Relaxed structures from a DFT study of these cases:
- a Ga vacancy with added 2 H near the interface of Al2O3 on GaN(0001)
- a Ga vacancy near the interface of Al2O3 on GaN(0001)

They can include metastable forms and reference structures, such as a clean host or a free molecule. Learned potentials proposed many of the starting structures, and made any amorphous part.

A periodic cell (Al52Ga74H6N75O79, charge -1), relaxed in r2SCAN:
286
Lattice="11.4785 0 0 -0.4415 11.47 0 -0.3313 -0.3754 23.6772" pbc="T T T"
N 7.866 5.502 0.034
N 0.795 10.092 0.027
N 8.743 2.462 0.105
N 2.528 4.012 0.078
N 10.957 4.791 0.122
N 6.966 8.557 0.144
N 6.544 0.177 0.224
N 0.338 1.694 0.182
N 4.752 6.268 0.165
N 1.687 7.066 0.244
N 3.909 9.369 0.186
N 10.048 7.837 0.283
N 9.157 10.892 0.277
Ga 5.165 1.488 0.673
Ga 2.159 2.2 0.702
Ga 7.36 3.743 0.679
Ga 2.546 10.631 0.745
Ga 10.478 3.014 0.774
Ga 4.315 4.473 0.755
Ga 1.226 5.249 0.807
Ga 9.58 6.01 0.809
Ga 6.56 6.755 0.776
Ga 3.483 7.576 0.819
Ga 0.345 8.361 0.832
Ga 5.675 9.833 0.826
Ga 10.969 11.343 0.797
Ga 8.305 0.737 0.853
Ga 8.689 9.086 0.887
N 5.194 1.449 2.655
N 2.116 2.211 2.662
N 10.505 2.981 2.717
N 7.401 3.736 2.672
N 4.311 4.495 2.711
N 1.23 5.271 2.741
N 6.535 6.792 2.729
N 3.441 7.566 2.748
N 2.544 10.628 2.702
N 10.957 11.382 2.728
N 8.293 0.699 2.772
N 9.617 6.023 2.751
N 0.358 8.337 2.757
N 8.728 9.095 2.8
N 5.657 9.861 2.756
Ga 3.436 0.947 3.333
Ga 5.646 3.222 3.337
Ga 6.515 0.191 3.372
Ga 0.357 1.702 3.364
Ga 8.733 2.489 3.379
Ga 2.549 3.984 3.366
Ga 10.946 4.757 3.398
Ga 7.848 5.506 3.369
Ga 4.766 6.279 3.363
Ga 1.673 7.054 3.405
Ga 10.067 7.812 3.405
Ga 6.965 8.575 3.412
Ga 3.876 9.359 3.364
Ga 0.792 10.117 3.41
Ga 9.186 10.889 3.406
N 6.522 0.185 5.316
N 3.433 0.952 5.283
N 0.354 1.704 5.302
N 8.746 2.472 5.329
N 5.65 3.229 5.293
N 2.543 3.991 5.318
N 10.946 4.758 5.344
N 7.855 5.521 5.315
N 4.764 6.292 5.311
N 1.668 7.051 5.336
N 10.07 7.818 5.337
N 6.971 8.59 5.348
N 3.879 9.354 5.307
N 0.789 10.114 5.336
N 9.187 10.882 5.334
Ga 5.19 1.451 5.949
Ga 4.317 4.502 5.93
Ga 2.549 10.635 5.916
Ga -0.08 -0.08 6.048
Ga 8.302 0.677 5.976
Ga 2.1 2.205 5.972
Ga 10.52 2.965 5.993
Ga 7.415 3.74 5.959
Ga 1.227 5.276 6.001
Ga 9.621 6.042 5.983
Ga 6.535 6.798 5.956
Ga 3.428 7.568 5.953
Ga 8.759 9.099 5.984
Ga 5.639 9.871 5.961
Ga 0.352 8.342 6.064
N -0.115 -0.028 7.921
N 8.274 0.667 7.922
N 5.165 1.45 7.895
N 2.095 2.203 7.931
N 10.513 2.984 7.948
N 7.409 3.737 7.906
N 4.315 4.507 7.873
N 9.591 6.03 7.927
N 6.536 6.814 7.899
N 3.426 7.563 7.901
N 0.349 8.263 7.945
N 8.761 9.095 7.929
N 5.622 9.877 7.908
N 2.61 10.656 7.86
N 1.229 5.244 7.968
H 1.645 10.389 8.093
Ga 6.508 0.201 8.55
Ga 8.744 2.445 8.531
Ga 5.635 3.23 8.502
Ga 2.566 3.974 8.539
Ga 4.764 6.298 8.486
Ga 6.988 8.621 8.51
Ga 3.858 9.339 8.534
Ga 3.41 0.951 8.579
Ga 0.334 1.637 8.607
Ga 10.902 4.769 8.57
Ga 7.844 5.529 8.554
Ga 1.643 7.082 8.567
Ga 10.117 7.822 8.57
Ga 9.257 10.886 8.558
H 0.724 9.89 9.704
N 5.624 3.247 10.434
N 4.774 6.317 10.414
N 6.983 8.662 10.448
N 6.475 0.246 10.503
N 3.389 0.916 10.538
N 8.733 2.45 10.478
N 2.599 3.963 10.509
N 7.801 5.526 10.523
N 10.058 7.745 10.55
N 3.843 9.368 10.477
N 9.208 10.885 10.529
N 0.339 1.633 10.635
N 10.87 4.744 10.559
N 1.693 7.014 10.579
N 0.786 9.984 10.726
Ga 7.387 3.712 11.044
Ga 1.222 5.203 10.998
Ga 5.628 9.918 11.05
Ga 10.471 2.927 11.126
Ga 4.37 4.553 11.064
Ga 6.505 6.867 11.063
Ga 3.476 7.578 11.084
Ga 8.773 9.108 11.08
Ga 8.274 0.663 11.165
Ga 5.139 1.516 11.166
Ga 2.11 2.205 11.197
Ga 2.55 10.609 11.213
Ga 9.523 6.014 11.261
Ga 0.317 8.177 11.286
Ga -0.541 11.285 11.305
H 8.289 0.626 12.703
O 1.101 5.018 12.841
O 6.575 7.383 12.834
O 4.786 1.932 12.95
O 7.311 3.371 12.878
O 4.763 4.775 12.916
O 3.874 7.507 12.891
O 9.07 8.97 12.925
O 5.329 9.992 12.872
O 1.833 2.442 13.048
O 10.391 2.998 13.083
O 9.023 6.133 13.137
O -0.266 10.725 13.116
O 2.557 10.843 13.099
O 0.216 7.847 13.196
Al 5.601 3.31 13.738
Al 8.135 7.676 13.651
Al 0.507 3.575 13.782
Al 5.289 8.379 13.798
Al 8.727 2.902 13.877
Al 4.021 6.064 13.915
Al 0.833 6.364 13.942
Al 4.17 10.893 13.932
Al 10.561 9.21 14.069
Al 1.125 11.15 14.304
Al 2.842 2.406 14.525
O 8.647 1.335 14.756
O -0.302 5.237 14.832
O 2.422 6.195 14.767
Al 9.33 5.738 14.907
O 6.96 8.62 14.854
O 5.527 0.467 15.015
O 4.113 3.602 14.999
O 4.247 9.419 14.971
O 5.075 6.853 15.064
O 9.639 7.625 15.11
O 0.412 0.796 15.175
O 3.034 0.759 15.234
O 6.636 2.979 15.232
O 8.967 4.016 15.183
O 0.715 9.644 15.242
O 9.438 10.246 15.228
Al 10.14 0.503 15.364
O 1.353 3.154 15.362
Al 7.015 1.177 15.59
O 7.521 5.939 15.661
Al 7.953 9.639 15.943
Al 6.494 7.317 16.122
Al 7.457 4.219 16.29
Al 4.489 0.844 16.5
Al 2.414 6.49 16.513
Al 0.62 1.973 16.632
Al -0.171 5.058 16.63
O 7.244 11.093 16.558
Al 4.344 3.965 16.726
Al 4.064 9.159 16.659
O 10.32 1.43 16.846
O 2.577 8.217 16.85
O 0.745 6.476 16.922
Al 0.977 9.12 16.894
O 9.723 5.828 16.969
Al 9.616 7.614 17.017
O 7.965 8.274 17.087
O 6.14 1.442 17.209
O 3.812 2.374 17.289
O 5.322 8.057 17.347
O 5.92 4.524 17.375
O 3.233 5.219 17.418
O 10.771 8.9 17.439
O -0.03 3.546 17.508
O 3.97 10.754 17.458
O 8.5 3.819 17.775
Al 9.563 2.462 18.025
Al 7.143 0.371 18.078
O 1.497 1.393 18.116
O 1.557 9.865 18.479
Al 9.057 5.363 18.696
O 8.488 1.193 18.759
Al 3.307 2.33 18.981
O 9.695 7.233 19.01
Al 5.069 7.681 19.062
Al 10.262 9.297 19.123
Al 1.525 -0.014 19.21
Al 5.892 4.643 19.203
O 2.13 3.682 19.341
O 8.672 10.126 19.343
O 5.9 10.799 19.251
O -0.636 11.017 19.315
Al 0.306 3.471 19.386
O 10.707 4.965 19.443
Al 2.928 5.324 19.373
O 4.648 6.016 19.421
O 3.744 8.816 19.42
Al 4.085 10.657 19.357
O 10.56 2.198 19.507
O 1.678 6.646 19.465
O 3.393 0.61 19.597
Al 9.856 0.502 19.676
O 4.808 3.278 19.675
O 7.535 5.213 19.705
Al 1.943 8.451 19.651
Al -0.194 6.669 19.813
O 6.497 8.096 19.933
Al 7.107 9.69 19.862
O 0.117 8.505 20.077
O 1.578 -0.273 21.136
O 6.733 2.093 21.337
O 0.536 3.63 21.308
O 3.047 5.136 21.3
O 3.975 10.626 21.32
O 9.316 0.63 21.408
O 3.399 2.291 21.544
O 5.806 4.778 21.528
O 2.041 8.658 21.469
Al 5.241 2.946 21.564
O 8.964 3.861 21.576
O 10.784 6.32 21.553
O 7.238 9.762 21.63
Al 3.163 0.462 21.68
Al 7.604 5.135 21.656
O 8.021 6.925 21.72
O 4.828 7.646 21.738
O 10.02 9.266 21.726
Al 0.475 9.597 21.765
Al 8.347 2.137 21.899
Al 2.233 3.648 21.873
Al 10.609 4.523 21.923
Al 6.631 8.072 21.89
Al 4.478 5.9 21.985
Al 3.665 9.009 22.014
Al 9.63 7.528 22.139
Al 8.76 10.48 22.142
H -0.016 1.299 22.838
H 6.25 -0.227 22.88
H 1.352 6.715 22.901
N 3.095 0.516 23.646
N 5.263 2.871 23.643

A periodic cell (Al52Ga74H6N75O79, net moment 1 μB), relaxed in r2SCAN:
286
Lattice="11.4785 0 0 -0.4415 11.47 0 -0.3313 -0.3754 23.6772" pbc="T T T"
N 7.862 5.502 0.037
N 0.794 10.092 0.031
N 8.74 2.463 0.106
N 2.526 4.012 0.076
N 10.954 4.791 0.123
N 6.964 8.556 0.146
N 6.541 0.177 0.224
N 0.336 1.694 0.185
N 4.75 6.268 0.167
N 1.685 7.066 0.246
N 3.907 9.368 0.186
N 10.046 7.836 0.286
N 9.155 10.892 0.281
Ga 5.162 1.489 0.667
Ga 2.159 2.201 0.694
Ga 7.356 3.743 0.674
Ga 2.546 10.631 0.739
Ga 8.3 0.738 0.845
Ga 10.474 3.015 0.766
Ga 4.312 4.472 0.751
Ga 1.224 5.249 0.802
Ga 9.577 6.009 0.804
Ga 6.556 6.753 0.772
Ga 3.481 7.575 0.815
Ga 0.343 8.36 0.828
Ga 5.673 9.832 0.82
Ga 10.967 11.342 0.791
Ga 8.685 9.085 0.881
N 5.191 1.45 2.656
N 2.115 2.213 2.662
N 10.503 2.982 2.716
N 7.399 3.736 2.673
N 4.309 4.495 2.712
N 1.228 5.272 2.742
N 6.532 6.791 2.73
N 3.438 7.565 2.749
N 2.544 10.629 2.703
N 10.955 11.382 2.732
N 8.288 0.7 2.771
N 9.615 6.022 2.752
N 0.356 8.336 2.76
N 8.725 9.093 2.8
N 5.655 9.861 2.755
Ga 3.436 0.949 3.326
Ga 0.357 1.708 3.344
Ga 5.644 3.222 3.331
Ga 6.51 0.191 3.363
Ga 8.729 2.491 3.369
Ga 2.549 3.986 3.36
Ga 10.944 4.758 3.39
Ga 7.844 5.505 3.363
Ga 4.764 6.278 3.357
Ga 1.672 7.053 3.399
Ga 10.064 7.81 3.395
Ga 6.96 8.572 3.404
Ga 3.876 9.358 3.356
Ga 0.796 10.114 3.391
Ga 9.176 10.887 3.384
N 6.52 0.184 5.314
N 3.431 0.953 5.284
N 0.353 1.706 5.298
N 8.745 2.471 5.327
N 5.648 3.229 5.292
N 2.54 3.992 5.32
N 10.945 4.756 5.344
N 7.853 5.52 5.314
N 4.76 6.293 5.31
N 1.664 7.054 5.339
N 10.068 7.816 5.337
N 6.969 8.588 5.346
N 3.877 9.354 5.305
N 0.792 10.114 5.336
N 9.179 10.879 5.327
Ga -0.084 -0.083 5.942
Ga 5.191 1.454 5.942
Ga 4.316 4.503 5.924
Ga 3.428 7.568 5.949
Ga 2.561 10.638 5.909
Ga 8.294 0.68 5.958
Ga 2.105 2.208 5.965
Ga 10.515 2.968 5.977
Ga 7.413 3.741 5.953
Ga 1.226 5.277 5.996
Ga 9.617 6.037 5.975
Ga 6.532 6.795 5.95
Ga 0.347 8.338 6.045
Ga 8.751 9.09 5.973
Ga 5.64 9.869 5.953
N 11.253 0.057 7.856
N 8.283 0.667 7.914
N 5.171 1.449 7.892
N 2.1 2.205 7.933
N 10.52 2.958 7.943
N 7.415 3.734 7.904
N 4.316 4.508 7.87
N 9.599 6.022 7.924
N 6.536 6.808 7.896
N 3.424 7.569 7.9
N 0.337 8.304 7.944
N 8.757 9.082 7.924
N 5.63 9.877 7.903
N 2.615 10.658 7.858
N 1.223 5.264 7.968
H 1.679 10.325 8.105
Ga 8.739 2.447 8.54
Ga 5.636 3.232 8.502
Ga 2.572 3.989 8.543
Ga 4.763 6.297 8.488
Ga 6.978 8.607 8.514
Ga 3.875 9.339 8.536
Ga 6.504 0.197 8.553
Ga 3.423 0.952 8.588
Ga 0.368 1.694 8.65
Ga 10.907 4.765 8.578
Ga 7.843 5.527 8.558
Ga 1.647 7.103 8.577
Ga 10.107 7.81 8.583
Ga 9.174 10.852 8.585
H 0.75 9.846 9.714
N 5.627 3.246 10.43
N 4.776 6.316 10.413
N 6.985 8.66 10.448
N 6.482 0.243 10.5
N 3.393 0.914 10.538
N 8.738 2.443 10.48
N 2.601 3.963 10.508
N 7.805 5.524 10.523
N 3.848 9.368 10.474
N 9.213 10.875 10.528
N 0.346 1.626 10.636
N 10.873 4.737 10.558
N 1.692 7.019 10.576
N 10.062 7.739 10.552
N 0.79 9.979 10.729
Ga 7.388 3.71 11.049
Ga 1.225 5.205 11.005
Ga 10.47 2.926 11.144
Ga 4.376 4.552 11.069
Ga 6.506 6.864 11.072
Ga 3.481 7.578 11.088
Ga 8.771 9.095 11.097
Ga 5.631 9.916 11.059
Ga 8.274 0.662 11.177
Ga 5.146 1.515 11.168
Ga 2.125 2.206 11.213
Ga 2.559 10.606 11.223
Ga 9.524 6.009 11.273
Ga 0.316 8.171 11.309
Ga -0.538 11.276 11.324
H 8.307 0.6 12.71
O 1.099 5.021 12.841
O 6.581 7.389 12.836
O 4.789 1.927 12.945
O 7.314 3.36 12.873
O 4.772 4.774 12.915
O 3.88 7.51 12.89
O 9.075 8.966 12.93
O 5.326 10.002 12.874
O 1.833 2.444 13.05
O 10.392 2.996 13.084
O 9.029 6.13 13.139
O -0.265 10.723 13.118
O 2.553 10.837 13.098
O 0.218 7.84 13.201
Al 5.602 3.303 13.744
Al 8.138 7.673 13.666
Al 0.506 3.583 13.794
Al 5.292 8.389 13.807
Al 8.724 2.902 13.888
Al 4.032 6.067 13.915
Al 4.164 10.906 13.943
Al 0.84 6.362 13.955
Al 10.562 9.203 14.091
Al 1.128 11.143 14.316
Al 2.842 2.399 14.53
O 8.652 1.329 14.752
O -0.293 5.224 14.834
O 2.434 6.189 14.763
Al 9.337 5.736 14.917
O 6.962 8.626 14.856
O 5.537 0.474 15.017
O 4.12 3.592 14.996
O 4.249 9.427 14.974
O 5.08 6.86 15.063
O 9.642 7.627 15.109
O 3.048 0.743 15.22
O 0.419 0.787 15.19
O 6.65 2.978 15.227
O 8.971 4.018 15.185
O 0.709 9.628 15.239
O 9.438 10.248 15.232
Al 10.145 0.505 15.375
O 1.36 3.146 15.362
Al 7.024 1.177 15.596
O 7.526 5.945 15.656
Al 7.952 9.644 15.95
Al 6.497 7.321 16.127
Al 7.456 4.224 16.29
Al 4.5 0.846 16.505
Al 2.426 6.497 16.508
Al 0.623 1.982 16.642
Al -0.159 5.074 16.639
O 7.249 11.099 16.566
Al 4.34 3.964 16.725
Al 4.07 9.166 16.664
O 10.32 1.453 16.844
O 2.59 8.221 16.847
O 0.745 6.514 16.885
Al 0.974 9.095 16.893
O 9.729 5.83 16.965
Al 9.614 7.615 17.025
O 7.963 8.275 17.088
O 6.145 1.45 17.212
O 3.808 2.371 17.283
O 5.917 4.527 17.367
O 3.224 5.215 17.414
O 5.326 8.06 17.35
O 10.764 8.905 17.439
O -0.003 3.564 17.511
O 3.977 10.759 17.463
O 8.499 3.825 17.775
Al 9.55 2.464 18.033
Al 7.14 0.375 18.085
O 1.505 1.399 18.124
O 1.554 9.859 18.475
Al 9.056 5.366 18.7
O 8.487 1.194 18.766
Al 3.295 2.325 18.973
O 9.691 7.229 19.008
Al 5.069 7.682 19.065
Al 10.264 9.308 19.121
Al 1.528 -0.018 19.208
Al 5.888 4.642 19.197
O 5.902 10.8 19.257
O -0.635 11.025 19.311
Al 0.307 3.475 19.388
O 2.131 3.683 19.352
O 10.704 4.967 19.447
Al 2.924 5.325 19.374
O 4.644 6.016 19.418
O 3.744 8.817 19.425
O 8.675 10.128 19.352
Al 4.088 10.658 19.363
O 10.559 2.204 19.504
O 1.669 6.647 19.454
O 3.392 0.608 19.602
Al 9.858 0.506 19.681
O 4.804 3.276 19.669
O 7.53 5.213 19.705
Al 1.94 8.45 19.651
Al -0.199 6.672 19.818
O 6.496 8.097 19.936
Al 7.109 9.691 19.866
O 0.112 8.507 20.08
O 1.578 -0.277 21.137
O 6.729 2.09 21.34
O 0.532 3.629 21.311
O 3.041 5.143 21.301
O 3.975 10.625 21.325
O 9.319 0.633 21.413
O 3.4 2.292 21.549
O 5.802 4.776 21.53
O 2.037 8.653 21.471
Al 5.237 2.945 21.554
O 8.96 3.862 21.578
O 10.783 6.322 21.558
O 7.237 9.762 21.635
Al 3.162 0.462 21.676
Al 7.6 5.135 21.651
O 8.02 6.924 21.723
O 4.827 7.645 21.741
O 10.021 9.267 21.735
Al 0.473 9.595 21.764
Al 8.344 2.138 21.896
Al 2.232 3.65 21.866
Al 10.605 4.524 21.92
Al 6.629 8.071 21.887
Al 4.475 5.9 21.984
Al 3.663 9.007 22.011
Al 9.627 7.529 22.14
Al 8.76 10.481 22.141
H -0.018 1.298 22.84
H 6.245 -0.228 22.88
H 1.35 6.715 22.903
N 3.093 0.516 23.648
N 5.26 2.871 23.646

A periodic cell (Al52Ga74H6N75O79, net moment 1 μB), relaxed in r2SCAN:
286
Lattice="11.4785 0 0 -0.4415 11.47 0 -0.3313 -0.3754 23.6772" pbc="T T T"
N 7.859 5.499 0.036
N 0.792 10.089 0.03
N 8.738 2.459 0.106
N 2.525 4.008 0.075
N 10.952 4.787 0.118
N 6.96 8.555 0.147
N 6.537 0.174 0.226
N 0.335 1.69 0.183
N 4.748 6.266 0.166
N 1.683 7.063 0.246
N 3.904 9.367 0.185
N 10.043 7.834 0.289
N 9.152 10.89 0.281
Ga 5.158 1.485 0.671
Ga 2.158 2.196 0.695
Ga 7.353 3.739 0.673
Ga 2.544 10.629 0.738
Ga 8.296 0.735 0.847
Ga 10.472 3.011 0.763
Ga 4.311 4.47 0.75
Ga 1.223 5.243 0.796
Ga 9.574 6.003 0.799
Ga 6.554 6.752 0.771
Ga 3.481 7.575 0.814
Ga 0.341 8.358 0.827
Ga 5.667 9.83 0.825
Ga 10.965 11.339 0.79
Ga 8.68 9.084 0.88
N 5.184 1.444 2.659
N 2.113 2.205 2.662
N 10.499 2.975 2.713
N 7.394 3.729 2.672
N 4.307 4.491 2.711
N 1.226 5.261 2.737
N 9.61 6.013 2.748
N 6.53 6.788 2.73
N 3.438 7.564 2.748
N 2.539 10.625 2.699
N 10.952 11.377 2.731
N 8.283 0.695 2.772
N 0.353 8.329 2.762
N 8.718 9.091 2.8
N 5.646 9.857 2.759
Ga 3.43 0.937 3.341
Ga 0.355 1.704 3.344
Ga 5.638 3.215 3.333
Ga 6.504 0.187 3.369
Ga 8.726 2.485 3.368
Ga 2.549 3.976 3.357
Ga 10.941 4.75 3.383
Ga 7.838 5.498 3.359
Ga 4.761 6.275 3.356
Ga 1.676 7.04 3.381
Ga 10.052 7.802 3.376
Ga 6.951 8.571 3.405
Ga 3.865 9.36 3.371
Ga 0.798 10.115 3.389
Ga 9.174 10.885 3.384
N 6.514 0.18 5.318
N 3.419 0.937 5.291
N 0.352 1.7 5.297
N 8.742 2.466 5.326
N 5.643 3.221 5.293
N 2.541 3.983 5.317
N 10.943 4.747 5.339
N 7.847 5.513 5.311
N 4.758 6.29 5.31
N 1.668 7.034 5.327
N 10.052 7.802 5.325
N 6.962 8.588 5.348
N 3.859 9.355 5.314
N 0.78 10.1 5.333
N 9.177 10.877 5.328
Ga -0.083 -0.085 5.947
Ga 4.316 4.499 5.925
Ga 6.529 6.794 5.948
Ga 3.432 7.571 5.949
Ga 0.341 8.31 5.929
Ga 8.287 0.676 5.959
Ga 5.176 1.443 5.953
Ga 2.107 2.197 5.971
Ga 10.513 2.958 5.976
Ga 7.406 3.733 5.95
Ga 1.228 5.256 5.983
Ga 9.609 6.02 5.961
Ga 8.742 9.091 5.966
Ga 5.621 9.868 5.965
Ga 2.536 10.631 6.011
N 11.267 0.05 7.86
N 8.289 0.666 7.915
N 5.175 1.461 7.899
N 2.105 2.21 7.935
N 10.522 2.961 7.941
N 7.421 3.739 7.901
N 4.319 4.517 7.87
N 9.612 6.026 7.915
N 6.546 6.811 7.894
N 3.43 7.575 7.9
N 0.331 8.239 7.889
N 8.763 9.086 7.922
N 5.627 9.874 7.912
N 2.558 10.649 7.902
N 1.222 5.262 7.959
H 0.61 9.197 8.118
Ga 6.496 0.199 8.549
Ga 8.741 2.448 8.538
Ga 5.637 3.234 8.501
Ga 2.582 3.978 8.541
Ga 4.773 6.306 8.487
Ga 6.969 8.615 8.513
Ga 3.814 9.389 8.537
Ga 3.401 0.895 8.577
Ga 0.377 1.688 8.64
Ga 10.91 4.755 8.578
Ga 7.846 5.525 8.554
Ga 1.702 7.045 8.578
Ga 10.048 7.79 8.593
Ga 9.181 10.862 8.59
H 0.899 10.015 9.724
N 5.638 3.26 10.429
N 4.786 6.325 10.412
N 6.999 8.664 10.447
N 6.491 0.249 10.501
N 3.404 0.929 10.548
N 8.745 2.451 10.478
N 2.607 3.976 10.507
N 7.82 5.533 10.518
N 10.076 7.753 10.544
N 3.857 9.377 10.489
N 9.226 10.884 10.532
N 0.354 1.638 10.635
N 10.881 4.745 10.555
N 1.701 7.029 10.561
N 0.819 10.01 10.743
Ga 7.397 3.719 11.048
Ga 1.231 5.212 11.005
Ga 10.477 2.931 11.141
Ga 4.384 4.561 11.067
Ga 6.517 6.869 11.07
Ga 3.497 7.591 11.089
Ga 8.778 9.109 11.1
Ga 5.64 9.92 11.053
Ga 8.279 0.671 11.175
Ga 5.154 1.527 11.163
Ga 2.136 2.215 11.215
Ga 2.588 10.631 11.248
Ga -0.083 -0.174 11.328
Ga 9.536 6.014 11.276
Ga 0.336 8.198 11.292
H 8.323 0.614 12.708
O 1.1 5.036 12.838
O 6.597 7.384 12.835
O 4.81 1.938 12.94
O 7.322 3.377 12.875
O 4.775 4.78 12.913
O 3.887 7.506 12.892
O 9.087 8.969 12.928
O 5.353 9.991 12.875
O 1.837 2.462 13.055
O 10.395 3.006 13.08
O 9.044 6.135 13.136
O -0.251 10.732 13.119
O 2.577 10.85 13.126
O 0.231 7.857 13.185
Al 5.606 3.314 13.74
Al 8.153 7.677 13.667
Al 0.504 3.597 13.793
Al 5.308 8.375 13.806
Al 8.728 2.906 13.886
Al 4.031 6.064 13.92
Al 4.196 10.884 13.939
Al 0.841 6.378 13.951
Al 10.574 9.219 14.087
Al 1.139 11.163 14.328
Al 2.831 2.421 14.547
O 8.646 1.334 14.752
O -0.291 5.235 14.829
O 2.432 6.199 14.765
Al 9.341 5.737 14.918
O 6.972 8.621 14.855
O 5.522 0.479 15.019
O 4.116 3.612 14.998
O 4.27 9.416 14.976
O 5.09 6.853 15.061
O 9.649 7.629 15.107
O 0.409 0.802 15.183
O 6.645 2.985 15.228
O 8.977 4.018 15.187
O 0.713 9.643 15.243
O 9.439 10.252 15.23
O 3.02 0.775 15.252
Al 10.138 0.511 15.375
O 1.347 3.166 15.368
Al 7.015 1.182 15.594
O 7.533 5.945 15.654
Al 7.956 9.645 15.95
Al 6.503 7.319 16.129
Al 7.459 4.226 16.291
Al 4.485 0.852 16.506
Al 2.423 6.501 16.511
Al 0.617 1.983 16.643
Al -0.156 5.067 16.634
O 7.243 11.099 16.561
Al 4.344 3.974 16.729
Al 4.074 9.165 16.665
O 10.314 1.449 16.849
O 2.587 8.227 16.845
O 0.746 6.505 16.894
Al 0.977 9.11 16.897
O 9.732 5.829 16.964
Al 9.621 7.615 17.024
O 7.969 8.274 17.088
O 6.14 1.45 17.21
O 3.809 2.384 17.289
O 5.921 4.535 17.371
O 3.228 5.224 17.418
O 5.328 8.057 17.35
O 10.768 8.907 17.439
O -0.014 3.561 17.515
O 3.972 10.76 17.46
O 8.498 3.826 17.776
Al 9.549 2.464 18.036
Al 7.136 0.375 18.082
O 1.498 1.4 18.124
O 1.555 9.864 18.479
Al 9.058 5.366 18.7
O 8.483 1.193 18.766
Al 3.302 2.332 18.981
O 9.695 7.23 19.006
Al 5.069 7.682 19.066
Al 10.263 9.307 19.122
Al 1.525 -0.013 19.21
Al 5.891 4.645 19.201
O 5.899 10.8 19.253
O -0.637 11.024 19.313
Al 0.306 3.472 19.389
O 2.131 3.685 19.351
Al 2.924 5.328 19.376
O 4.645 6.016 19.423
O 3.743 8.817 19.422
O 8.673 10.127 19.351
Al 4.084 10.658 19.36
O 10.555 2.202 19.508
O 10.703 4.965 19.454
O 1.67 6.649 19.457
O 3.391 0.611 19.599
Al 9.854 0.505 19.681
O 4.808 3.278 19.673
O 7.532 5.215 19.707
Al 1.94 8.452 19.652
Al -0.198 6.672 19.819
O 6.497 8.098 19.936
Al 7.106 9.692 19.866
O 0.112 8.509 20.081
O 1.576 -0.275 21.137
O 6.728 2.087 21.34
O 0.532 3.625 21.311
O 3.04 5.142 21.302
O 3.973 10.625 21.323
O 9.317 0.631 21.413
O 3.4 2.291 21.546
O 5.803 4.776 21.53
O 2.037 8.655 21.471
Al 5.237 2.943 21.557
O 8.958 3.86 21.578
O 10.783 6.323 21.559
O 7.234 9.762 21.635
Al 3.162 0.462 21.676
Al 7.599 5.135 21.652
O 8.018 6.924 21.725
O 4.826 7.645 21.74
O 10.018 9.265 21.735
Al 0.472 9.595 21.763
Al 8.343 2.135 21.896
Al 2.231 3.648 21.866
Al 10.604 4.522 21.914
Al 6.627 8.071 21.887
Al 4.474 5.899 21.983
Al 3.662 9.007 22.011
Al 9.625 7.529 22.141
Al 8.758 10.48 22.142
H -0.018 1.295 22.839
H 6.24 -0.231 22.882
H 1.349 6.713 22.903
N 3.091 0.513 23.646
N 5.258 2.867 23.646
